W [Im-3m], randomly placed Hf atoms on W sites, 3.0 per 100 lattice sites
functional: PBEsol
typical distance from Hf to the nearest Hf: 5.37 Å
typical distance from Hf to the nearest W: 2.76 Å
typical distance from W to the nearest W: 2.71 Å